First-principles data

Crystal & Case & Method & Remark & Ar Bader charge [e] & Largest shift in position of a host atom [Å] & Strain energy of the glass network [eV] \\
\hline
amorphous SiO$_2$ (densified) & one Ar atom, at one cell's lowest site, centred 2.98 Å from the nearest atom of the undisturbed glass, closest contact Ar to O 3.06 Å, at rest & r2SCAN+rVV10 & the glass is a bond-switching model & 0.00 & 0.08 & 0.01 \\
amorphous Al2O3 & one Ar atom, at one cell's lowest site, centred 2.51 Å from the nearest atom of the undisturbed glass, closest contact Ar to O 2.69 Å, at rest & r2SCAN+rVV10 & a learned potential made the glass & -0.04 & 0.22 & 0.17 \\